Calculated properties

| Formula | Space group | Case | Method | Remark | Result |
|---|---|---|---|---|---|
| potassium metazirconate | Pnma | neutral O vacancy defect (next to 2 Zr), 24-site supercell | PBE0@PBE | - | computed maximum bandgap in the neighbourhood of the Fermi energy 3.333 eV; computed gap between the highest occupied and lowest unoccupied levels 2.687 eV |
| NbW(010) slab | Cmmm | 4.5 Å thick film | DFT (PBEsol) | doubtful: it includes the strain energy of another functional's geometry | surface formation energy 2.93 J m⁻² |